ordered Al0.25Ga0.75S in C2 by DFT (r2SCAN) → computed band gap 1.91 eV